- Cl substituting for Al at the Σ3 (111)[1-10] symmetric tilt grain boundary in CsCl-type RhAl, one solute atom per 0.61 nm²: r2SCAN (remark: not checked against measurements) energy change on moving the solute from a substitutional site in bulk RhAl to the most stable segregation site -1.69 eV